{"compound": "fluorite-type lutetium dihydride", "space_group": "Fm-3m", "method": "GGA-PBEsol", "density of states within about 0.2 eV of the Fermi level [states/eV per atom]": 0.192, "mean Fermi velocity [10⁵ m/s]": 7.205, "Drude plasma energy (mean over directions) [eV]": 5.129, "resistivity times mean free path, ρλ (mean over directions) [10⁻¹⁶ Ω m²]": 13.75}
{"compound": "tetragonal LaGd2In3", "space_group": "P4/mmm", "method": "PET-OMat-S (machine-learned potential)", "remark": "doubtful: it relaxed to a cell whose proportions differ from the given one's by over 8%", "elastic constant C44 [GPa]": 39.91, "Poisson's ratio (Hill average)": 0.297, "longitudinal speed of sound in a polycrystal [km/s]": 3.246, "transverse speed of sound in a polycrystal [km/s]": 1.745, "elastic Debye temperature [K]": 189.7}
{"compound": "tetragonal CsLiMnTe2", "space_group": "I-4m2", "system": "ε_biax = -1.6% in the (001) plane", "method": "LAK", "remark": "not the ground state", "largest spin moment on one atom [μB]": 4.405}
{"compound": "BaLaCuS2Te", "space_group": "Cmcm", "method": "PET-MAD-S 1.6 (machine-learned potential)", "volume [Å³/atom]": 29.8}
{"compound": "tetragonal zinc silicate (Zn2SiO4)", "space_group": "I-42m", "method": "AM05+U", "remark": "without LO-TO splitting", "highest zone-center phonon [cm-1]": 892}
{"compound": "orthorhombic Ta5Pb", "space_group": "Cmmm", "method": "HSE", "remark": "without LO-TO splitting", "highest zone-center phonon [cm-1]": 191}
{"compound": "tetragonal Zr2NbAu", "space_group": "P4/mmm", "method": "HSE", "formation energy [eV/atom]": -0.26}
{"compound": "tetragonal Sc3In2N5", "space_group": "I4/mmm", "method": "HSE", "calculated smallest direct gap [eV]": 1.658}
{"compound": "TiSi2C3", "space_group": "Imm2", "method": "GGA-PBEsol", "electron effective mass [m_e]": 0.37}
{"compound": "tetragonal VFe2", "space_group": "I4/mmm", "method": "TM", "remark": "doubtful", "density of states within about 0.2 eV of the Fermi level [states/eV per atom]": 0.563, "mean Fermi velocity [10⁵ m/s]": 3.888, "spin polarisation near the Fermi level [%]": 5.35, "largest spin moment on one atom [μB]": 2.102}
{"compound": "rhombohedral Zn7S6Se", "space_group": "R3m", "method": "PET-OMAD-S+D3(BJ) (machine-learned potential)", "elastic constant C44 [GPa]": 27.74, "Poisson's ratio (Hill average)": 0.320, "longitudinal speed of sound in a polycrystal [km/s]": 5.196, "transverse speed of sound in a polycrystal [km/s]": 2.672, "elastic Debye temperature [K]": 333.4}
{"compound": "hexagonal K2Zn2AsSb", "space_group": "P-6m2", "method": "HSE", "formation energy [eV/atom]": -0.49}
{"compound": "monoclinic CsRbTlInTe2", "space_group": "Pm", "method": "r²SCAN+SOC", "volume [Å³/atom]": 43.5}
{"compound": "MgIr3", "space_group": "Imm2", "system": "-1.5% biaxial strain in the (001) plane", "method": "vdW-DF-cx", "volume [Å³/atom]": 14.1}
{"compound": "tetragonal TaAl2W3", "space_group": "P4/mmm", "method": "OFR2", "density of states within about 0.2 eV of the Fermi level [states/eV per atom]": 0.689}
{"compound": "tetragonal Ti4TaCo5", "space_group": "P4/mmm", "method": "SevenNet-0 (machine-learned potential)", "bulk modulus [GPa]": 165}
{"compound": "cubic Rb4AuCl3", "space_group": "Pm-3m", "system": "in the K4AuCl3 lattice", "method": "HSE", "calculated band gap [eV]": 4.06}
{"compound": "cubic CaAgRhH6", "space_group": "F-43m", "method": "DFT-LDA", "mean electronic relative permittivity": 5.796, "long-wavelength refractive index (mean over directions)": 2.407, "birefringence (extraordinary less ordinary index)": 0.000}
{"compound": "trigonal ScGa2AlN4", "space_group": "P3m1", "method": "DFT-LDA", "volume [Å³/atom]": 11.6}
{"compound": "Sc6Se3TeO2", "space_group": "C2/m", "method": "r²SCAN", "density [g/cm³]": 5.107, "mean distance to the nearest neighbour [Å]": 2.451, "lattice constant a [Å]": 6.401, "lattice constant b [Å]": 11.06, "lattice constant c [Å]": 6.490, "β of the conventional cell [°]": 109.4}
{"compound": "La2NiInC", "space_group": "P4/mmm", "method": "GGA-PBEsol", "formation energy [eV/atom]": -0.27}
{"compound": "C2BiO3", "space_group": "C2/m", "system": "-1.6% biaxial strain in the (100) plane", "method": "HSE06+D3", "remark": "without LO-TO splitting", "highest zone-center phonon [cm-1]": 1895}
{"compound": "tetragonal aluminum niobate (AlNbO4)", "space_group": "I41md", "system": "shear strain of +2.25% between the [001] and [100] directions", "method": "mBJ", "calculated smallest direct gap [eV]": 3.249}
{"compound": "Mg3Sr3As4P2", "space_group": "P-62m", "method": "PET-OMAD-S (machine-learned potential)", "remark": "doubtful: the cells may differ in a second way, such as a distortion that only some of them made, so their differences needn't come from the stated change", "volume [Å³/atom]": 24.2}